DFT results

With r2SCAN, we obtain for Al self-diffusion along the coherent interface of Al(111) with Ti-terminated TiN(111) (1:1 coincidence cell, rotation angle 0°, TiN strained by -5.6% and -5.6%) (remark: this method missed its lab check; an idealized interface) a v_Al migration energy, [-101] direction of 0.78 eV and a v_Al migration energy, [1-21] direction of 0.78 eV.